Computed values

Crystal  Space group  Case  Theory  Remark  Result
m-HfO2  -  Se_O, on the O site with 3 Hf neighbours at a mean 2.08 Å, net spin 1 μB at charge +3 and 0 μB at charge +2  HSE06  it has rearranged away from the named sites; one charge is never the lowest (negative U)  mass-weighted displacement ΔQ between charge states +3 and +2 3.64 amu^½ Å; maximum atomic displacement between charge states +3 and +2 0.24 Å
[CH3][N]1[Si]2[N]([CH3])[C]12[CH3] adsorbed on Ir(111)  -  -  RPBE//rev-vdW-DF2  the same calculation in rev-vdW-DF2 missed its lab check  formation energy relative to CH4(g), NH3(g), SiH4(g) and H2(g) 3.02 eV
O vacancy with added 2 H near the interface of amorphous SiO2 on amorphous InGaZnO4 (model 2)  -  3.2 Å into the amorphous InGaZnO4 from interface 1  r2SCAN  one site in one model; the passivant doesn't stay bonded at the defect; the defect moves or rebonds away from this site; its depth differs with its charge; this method missed its lab check  O–H bond length in charge state +4 0.973 Å; harmonic O-H stretch wavenumber, charge state +4 3615 1/cm; anharmonic ν̃(O–H) stretch, charge state +4 3414 1/cm; harmonic ν(O-D) at q = +4 2632 1/cm; O-D stretch frequency including anharmonicity, defect charge +4 2525 1/cm
Cu  #225  free-standing (111) nanofilm (thickness 1.86 nm), 9 atomic layers, 300 K, current along [10-1]  PBEsol on rescaled r2SCAN geometries  not checked against measurements  width-normalised Sharvin conductance GSh/W 28.6 G₀/nm; ballistic Landauer conductance per cross-sectional area G/A 1.20 ×10¹⁵ S/m²; ballistic conductance per unit area relative to bulk 1.01; fraction of bulk conductivity at the same constant scattering time 0.950
gaseous Fe(C2H4)(CO)3  -  name: tricarbonyl(ethylene)iron  PBE0-D3(BJ)//ωB97X-D3(BJ)  not checked against measurements; a ground state's spin is unsure  IP_vert 7.51 eV; adiabatic IP 6.92 eV; vertical electron affinity 1.32 eV; adiabatic electron affinity (AEA) 1.98 eV
BaZrO3 perovskite  -  (111) film at 0% biaxial strain, space group C2/c  LDA  not checked against measurements; its symmetry isn't settled  ΔE_strain relative to the unstrained structure 0.4 meV per formula unit; average in-plane stress σ_avg (> 0 for tension) 0.1 GPa
(211) twin boundary in rutile SnO2  -  -  r2SCAN  not checked against measurements  work of separation W_sep to relaxed, clean crystal surfaces 2.60 J m-2; work of separation of the perfect crystal along the grain boundary planes 3.56 J m-2
aqueous Si(OSiH3)(GeH3)2-GeH3 + HO2⁻ reaction (oxidation at the Si–Ge bond, cluster model of SiGe under native oxide)  -  3 further explicit waters, etchant at 1 mol/L, multistep oxidation  r2SCAN-D4/SMD//B3LYP-D4  this method missed its lab check; the change with temperature is unreliable; rough, as its top isn't a saddle; ωB97M-V's barriers for Ge and SiGe are far above those from measured etch rates  log10 of the per-bond transition state theory rate in s⁻¹ at 80 °C in 1 M etchant 7.6
Al3Sc  #221  P at a vacancy trap on the Sc sublattice  RPBE on rescaled r2SCAN geometries  not checked against measurements  base-10 logarithm of the number of vacancies per host atom needed to bind half of the phosphorus atoms at 100 °C -19.4; base-10 logarithm of the number of vacancies per host atom needed to bind half of the phosphorus atoms at 400 °C -11.1; base-10 logarithm of the number of vacancies per host atom needed to bind half of the phosphorus atoms at 800 °C -7.2
non-crystalline SiO2 with 4.1 surface OH groups per square nanometer  -  tetrakis(dimethylamido)hafnium adsorbed on a full inhibitor layer of HCOOH (bound by HCOOH + OH* → CHO2* + H2O; 4.1 per nm²), less one molecule per cell,, 1.45 nm² cell  transition-state theory on r2SCAN+rVV10  not checked against measurements; one patch of a glass that a learned potential made; the slab has a lower form; with estimated vibrations  activation energy for molecular desorption from the Arrhenius equation at 250 °C 0.99 eV; lg(A/s⁻¹) for desorption of the undissociated molecule, T = 250 °C 22.3; log10(k_des/s⁻¹) for molecular desorption at 150 °C 10.4; log10(k_des/s⁻¹) for molecular desorption at 250 °C 12.7
the reaction Ti(CH3)2Cp2(g) + 7/2 [AlI3]2(g) + 17/2 H2(g) → Al3Ti(s) + 2 AlCp(g) + 2 Al(CH3)I2(g) + 17 HI(g)  -  -  ωB97M(2) with measured sublimation enthalpies and rev-vdW-DF2's formation energy of the solid  the same calculation in ωB97M-V missed its lab check  change in enthalpy on reaction, ΔH, at 298 K 21.05 eV
clean W(110) surface  -  MoCl5 adsorbed on a full inhibitor layer of iodoethane (bound by EtI → C2H4* + I* + ½ H2; 2.7 per nm²), less one molecule per cell,, 1.48 nm² cell  optB88-vdW//r2SCAN+rVV10  not checked against measurements; the inhibitors move aside, over an unknown barrier; the reference layer relaxed to a lower form  E_ads of the molecule (negative = bound) -5.43 eV